Crystal  Space group  System  Functional  Result
Hf$_{2}$CN  R$\bar{3}$m  -  revTPSS  density of states within about 0.2 eV of the Fermi level 0.221 states/eV per atom; mean Fermi velocity 9.110 10⁵ m/s
In$_{2}$Al$_{2}$N$_{3}$Sb  P3m1  -2% biaxial strain parallel to (0001)  r2SCAN+D3(BJ)  density of states within about 0.2 eV of the Fermi level 0.114 states/eV per atom; energy relative to the unstrained cell 12.69 meV/atom; mean in-plane stress, positive in tension -6.306 GPa
MoNiSi$_{2}$  P4/mmm  -  r2SCAN  density of states within about 0.2 eV of the Fermi level 0.342 states/eV per atom; mean Fermi velocity 5.482 10⁵ m/s
PbSi$_{4}$C$_{3}$Ge$_{2}$  P3m1  -  r2SCAN  density of states within about 0.2 eV of the Fermi level 0.156 states/eV per atom
AuIn4  Ccce  -  WC  density of states within about 0.2 eV of the Fermi level 0.389 states/eV per atom
Fe$_{3}$Zn  Fm$\bar{3}$m  at a pressure of 5 GPa  WC  density of states within about 0.2 eV of the Fermi level 1.062 states/eV per atom; mean Fermi velocity 1.974 10⁵ m/s; spin polarisation near the Fermi level -55.90 %; largest spin moment on one atom 2.266 μB
CoPd$_{3}$Ni$_{2}$  C2/m  under uniaxial strain of -4.5% in the [001] direction, other dimensions fixed  PBEsol  density of states within about 0.2 eV of the Fermi level 1.162 states/eV per atom; spin polarisation near the Fermi level -73.01 %; largest spin moment on one atom 1.869 μB
Nb$_{3}$Sn  Pm$\bar{3}$n  constrained to the Nb$_{3}$Ge lattice  PBE  density of states within about 0.2 eV of the Fermi level 1.372 states/eV per atom